{"formula": "Ge, doped with 10^20.17 cm⁻³ Ga, grown at 900 °C", "xc": "HSE (25% exact exchange in Si, 33% in Ge)", "acceptor binding energy [eV]": 0.00983}
{"formula": "Ac2SbI2", "sg": "P-3m1", "xc": "rev-vdW-DF2", "total magnetic moment per atom [μB per atom]": 0.00}
{"formula": "GaAs–GaP alloy (40% GaP) with Be and Sb doping concentrations of 10^17.9 and 10^20.5 cm⁻³, respectively, grown at 1000 °C with anion share 0.5", "xc": "VASP (PBEsol with hybrid band edges)", "remark": "in holes, at the solubility limit", "log₁₀ of the upper limit on doping in cm⁻³": 19.87}
{"formula": "C_B(-1,-1) C_B(-1,-2) C_N(-1,-2) C_N(-1,0) defect in hBN under (+2, +2)% strain", "xc": "ΔSCF with r2SCAN", "ground-state-to-triplet energy gap [eV]": 0.995}